Calculated properties

Within DFT (LDA), H5Ti4 (space group P-42m, No. 111) is found to have a computed bandgap of 0.00 eV. ordered In0.5Ga0.5As (space group P3m1, No. 156) (+0.75% biaxial strain in the (11-20) plane) was studied in DFT-PBEsol (remark: without LO-TO splitting), where its highest Γ-point phonon frequency equals 239 cm^-1. GaSe (space group P63/mmc, No. 194) (+3% biaxial strain in the (11-20) plane, other dimensions held) was studied in WC+SOC, where its DOS near E_F (about ±0.2 eV) equals 0.323 states/eV per atom. Within DFT (LDA), δ-H2Ti (+1.2% uniaxial strain along [111]) is found to have a DOS near E_F (about ±0.2 eV) of 0.559 states/eV per atom, an average band velocity magnitude at E_F of 1.865 10⁵ m/s, a strain-induced change in total energy of -0.292 meV atom⁻¹ and a tension-positive uniaxial stress of -0.492 GPa. FeMn2Ni (space group P4/mmm, No. 123) was studied in MEAM (force field), where its lowest optical phonon frequency at Γ (imaginary shown as negative) equals 102.3 cm^-1. AsGaInSb (space group Pmm2, No. 25) (+1.5% biaxial strain in the (010) plane, other dimensions held) was studied in PBEsol+D3(BJ), where its strain-induced change in total energy equals 4.611 meV atom⁻¹ and its half-trace of the in-plane stress tensor (compression negative) equals 1.954 GPa. CuAu-I Al0.5Ga0.5As was studied in DFT-PBE, where its lowest optical phonon frequency at Γ (imaginary shown as negative) equals 87.43 cm^-1. Within DFT (LDA), BaS2Sn (space group P21/c, No. 14) is found to have an average electron effective mass of 0.35 m0. CNNbTa (space group P4/mmm, No. 123) was studied in MACE-MPA-0 (machine-learned potential), where its shear modulus (VRH average) equals 112.1 GPa, its isotropic Young's modulus in the Voigt–Reuss–Hill (VRH) scheme equals 302.7 GPa, its stiffness matrix element C11 equals 550.7 GPa, its stiffness matrix element C12 equals 351.3 GPa, its stiffness matrix element C13 equals 191.6 GPa and its stiffness matrix element C33 equals 491.3 GPa. Within DFT-PBEsol, AlLaO6SnTi (space group F-43m, No. 216) (-3.6% uniaxial strain along [001], other dimensions held) is found to have a hole eff. mass (directional harmonic avg.) of 0.521 m0, a strain-induced change in total energy of 17.29 meV atom⁻¹ and a tension-positive uniaxial stress of -14.03 GPa. Within DFT-PBEsol, CdMgSSe (space group P3m1, No. 156) is found to have a hole eff. mass (directional harmonic avg.) of 0.402 m0. Within DFT-PBE, BiInPd4 (space group P-6m2, No. 187) (at 8 GPa) is found to have a unit cell dimension a of 4.590 angstrom, a unit-cell edge length c of 5.611 angstrom, a density of 12.16 g/cm^3, a mean distance to the closest neighbouring atom of 2.686 angstrom and an average Pd-site bond length (first coordination sphere) of 2.926 angstrom.